DFT results

When a neutral Pt vacancy in ScHf2Pt2 (P4/mbm) (30-atom cell, from the pure elements) is calculated with revTPSS (remark: doubtful: it includes the strain energy of another functional's geometry), the formation energy is 3.57 eV. When a neutral Ga-on-Rh antisite defect in Ga₃RhLa (I4mm, No. 107) (relative to the pure elements, supercell of 25 atoms) is calculated with SCAN+rVV10 (remark: doubtful: it includes the strain energy of another functional's geometry), the formation energy is 0.37 eV. When a neutral Ga-on-P antisite defect in AlGaNP (Pmn2₁, No. 31) (relative to the pure elements, supercell of 32 atoms) is calculated with MS-B86bl (remark: doubtful: it includes the strain energy of another functional's geometry), the formation energy is 2.43 eV. When the neutral S vacancy (site 3 of 3) in Zn₆S₅Se (C222, No. 21) (relative to the pure elements, supercell of 24 atoms) is calculated with PBEsol+D3 (remark: doubtful: it includes the strain energy of another functional's geometry), the formation energy is 4.94 eV. When a neutral native F interstitial in BiCs₂F₆ (P-3m1, No. 164) (relative to the pure elements, supercell of 27 atoms) is calculated with MS0 (remark: doubtful: it includes the strain energy of another functional's geometry), the formation energy is -1.09 eV. We ran DFT (PBEsol) on a neutral Ti-on-Si antisite defect in Ti₄SiN₂ (Cmcm, No. 63) (relative to the pure elements, supercell of 42 atoms) and found that its formation energy is 3.15 eV. When a neutral Ca-on-Ga antisite defect (4-fold site) in AlGa₂Ca (Pnma, No. 62) (relative to the pure elements, supercell of 32 atoms) is calculated with r2SCAN meta-GGA, the formation energy is 1.79 eV. When a neutral Sb interstitial in In4Ga3Sb7 (R3) (28-atom cell, from the pure elements) is calculated with DFT-LDA (remark: doubtful: it includes the strain energy of another functional's geometry), the formation energy is 2.26 eV.